First-principles data

Compound; Space group; Theory; Result
BiScSe3; P2_1/m, no. 11; r2SCAN+rVV10; "absolute value of eQV_zz/h at the scandium nucleus 3.04 MHz; highest zero-field quadrupole resonance frequency of the Sc nuclei 0.607 MHz"
Au6Ba2GaIn; C2/m, no. 12; DFT-r2SCAN; "absolute value of eQV_zz/h at the indium nucleus 198 MHz; highest zero-field quadrupole resonance frequency of the In nuclei 32.1 MHz; main component Vzz of the EFG tensor at Ga 6.11 ×10²¹ V/m²; quadrupole asymmetry parameter for gallium 0.46; absolute value of eQV_zz/h at the gallium nucleus 25.3 MHz; highest zero-field quadrupole resonance frequency of the Ga nuclei 13.1 MHz"
C16H14Cl2N4OZn; P-1, no. 2; r2SCAN+rVV10; "absolute value of eQV_zz/h at the oxygen nucleus 11.1 MHz; highest zero-field quadrupole resonance frequency of the O nuclei 3.08 MHz"
Sr2O(CN2); R-3m; DFT-r2SCAN; "absolute value of eQV_zz/h at the nitrogen nucleus 0.775 MHz; highest zero-field quadrupole resonance frequency of the N nuclei 0.581 MHz"
GePdTa; Pnma, no. 62; DFT-r2SCAN; "absolute value of eQV_zz/h at the palladium nucleus 32.1 MHz; highest zero-field quadrupole resonance frequency of the Pd nuclei 9.25 MHz; main component Vzz of the EFG tensor at Ge 2.47 ×10²¹ V/m²; quadrupole asymmetry parameter for germanium 0.23; absolute value of eQV_zz/h at the germanium nucleus 11.7 MHz; highest zero-field quadrupole resonance frequency of the Ge nuclei 1.94 MHz"
FLaO4Ru; C2/m, no. 12; DFT-r2SCAN; "absolute value of eQV_zz/h at the ruthenium nucleus 13.0 MHz; highest zero-field quadrupole resonance frequency of the Ru nuclei 3.50 MHz; main component Vzz of the EFG tensor at F 2.02 ×10²¹ V/m²; quadrupole asymmetry parameter for fluorine 0.65"
AlMg14NiO16; Pmmm, no. 47; r2SCAN+U; "absolute value of eQV_zz/h at the aluminum nucleus 17.5 MHz; highest zero-field quadrupole resonance frequency of the Al nuclei 5.07 MHz"
RbBaPTe4; P21/m; r2SCAN+rVV10; "absolute value of eQV_zz/h at the barium nucleus 37.1 MHz; highest zero-field quadrupole resonance frequency of the Ba nuclei 18.5 MHz; main component Vzz of the EFG tensor at P 1.15 ×10²¹ V/m²; quadrupole asymmetry parameter for phosphorus 0.49"
Hf2IrZr; P4/mmm, no. 123; DFT-r2SCAN; "absolute value of eQV_zz/h at the zirconium nucleus 20.2 MHz; highest zero-field quadrupole resonance frequency of the Zr nuclei 6.05 MHz"
NiTiVS4; Cm; DFT-r2SCAN; "absolute value of eQV_zz/h at the titanium nucleus 11.8 MHz; highest zero-field quadrupole resonance frequency of the Ti nuclei 2.50 MHz; main component Vzz of the EFG tensor at V 1.49 ×10²¹ V/m²; quadrupole asymmetry parameter for vanadium 0.83; absolute value of eQV_zz/h at the vanadium nucleus 1.88 MHz; highest zero-field quadrupole resonance frequency of the V nuclei 0.373 MHz"
olivine-type EuGeNaO4; -; DFT-r2SCAN; "absolute value of eQV_zz/h at the germanium nucleus 24.2 MHz; highest zero-field quadrupole resonance frequency of the Ge nuclei 3.71 MHz"
Ca2InSn5; Pbam, no. 55; DFT-r2SCAN; "absolute value of eQV_zz/h at the indium nucleus 85.1 MHz; highest zero-field quadrupole resonance frequency of the In nuclei 14.2 MHz"
B2GdRu2; Fddd, no. 70; DFT-r2SCAN; "absolute value of eQV_zz/h at the ruthenium nucleus 125 MHz; highest zero-field quadrupole resonance frequency of the Ru nuclei 35.0 MHz; main component Vzz of the EFG tensor at B -1.19 ×10²¹ V/m²; quadrupole asymmetry parameter for boron 0.62; absolute value of eQV_zz/h at the boron nucleus 1.17 MHz; highest zero-field quadrupole resonance frequency of the B nuclei 0.620 MHz"
AuBa2NNi; P4/mmm, no. 123; DFT-r2SCAN; "absolute value of eQV_zz/h at the nickel nucleus 6.91 MHz; highest zero-field quadrupole resonance frequency of the Ni nuclei 3.45 MHz; main component Vzz of the EFG tensor at N -2.29 ×10²¹ V/m²; quadrupole asymmetry parameter for nitrogen 0.00; absolute value of eQV_zz/h at the nitrogen nucleus 1.13 MHz; highest zero-field quadrupole resonance frequency of the N nuclei 0.850 MHz"
Al4LaNb2; I4/mmm, no. 139; DFT-r2SCAN; "absolute value of eQV_zz/h at the niobium nucleus 23.7 MHz; highest zero-field quadrupole resonance frequency of the Nb nuclei 3.94 MHz; main component Vzz of the EFG tensor at Al -2.65 ×10²¹ V/m²; quadrupole asymmetry parameter for aluminum 0.43; absolute value of eQV_zz/h at the aluminum nucleus 9.41 MHz; highest zero-field quadrupole resonance frequency of the Al nuclei 2.73 MHz"
AsP4S3Y8; R-3m, no. 166; DFT-r2SCAN; "absolute value of eQV_zz/h at the sulfur nucleus 1.32 MHz; highest zero-field quadrupole resonance frequency of the S nuclei 0.662 MHz"
Al2Ni6Tb3; Im-3m, no. 229; DFT-r2SCAN; "absolute value of eQV_zz/h at the aluminum nucleus 6.90 MHz; highest zero-field quadrupole resonance frequency of the Al nuclei 2.07 MHz"
AcFeHfO5; C2/c, no. 15; r2SCAN+U; "absolute value of eQV_zz/h at the hafnium nucleus 2254 MHz; highest zero-field quadrupole resonance frequency of the Hf nuclei 477 MHz"
gallosilicate sodalite ClGa3Na4O12Si3; -; DFT-r2SCAN; "absolute value of eQV_zz/h at the oxygen nucleus 4.78 MHz; highest zero-field quadrupole resonance frequency of the O nuclei 1.38 MHz; main component Vzz of the EFG tensor at Cl 0.00 ×10²¹ V/m²"
InMn2Zr2; Cmmm, no. 65; DFT-r2SCAN; "absolute value of eQV_zz/h at the manganese nucleus 28.1 MHz; highest zero-field quadrupole resonance frequency of the Mn nuclei 7.53 MHz; main component Vzz of the EFG tensor at In 12.6 ×10²¹ V/m²; quadrupole asymmetry parameter for indium 0.24; absolute value of eQV_zz/h at the indium nucleus 235 MHz; highest zero-field quadrupole resonance frequency of the In nuclei 38.9 MHz"
I8Mn3Sr; R-3m, no. 166; r2SCAN+U+rVV10; "absolute value of eQV_zz/h at the manganese nucleus 6.66 MHz; highest zero-field quadrupole resonance frequency of the Mn nuclei 1.89 MHz"
CuPd2Zn9; P-1, no. 2; DFT-r2SCAN; "absolute value of eQV_zz/h at the copper nucleus 20.0 MHz; highest zero-field quadrupole resonance frequency of the Cu nuclei 10.1 MHz"
Al3Cu2NiScTi2; Amm2, no. 38; DFT-r2SCAN; "absolute value of eQV_zz/h at the titanium nucleus 15.5 MHz; highest zero-field quadrupole resonance frequency of the Ti nuclei 3.24 MHz; main component Vzz of the EFG tensor at Ni -3.83 ×10²¹ V/m²; quadrupole asymmetry parameter for nickel 0.30; absolute value of eQV_zz/h at the nickel nucleus 15.0 MHz; highest zero-field quadrupole resonance frequency of the Ni nuclei 7.61 MHz"
CaO2Zn; P3_121, no. 152; DFT-r2SCAN; "absolute value of eQV_zz/h at the zinc nucleus 16.1 MHz; highest zero-field quadrupole resonance frequency of the Zn nuclei 4.53 MHz; main component Vzz of the EFG tensor at O 5.68 ×10²¹ V/m²; quadrupole asymmetry parameter for oxygen 0.38; absolute value of eQV_zz/h at the oxygen nucleus 3.52 MHz; highest zero-field quadrupole resonance frequency of the O nuclei 1.03 MHz"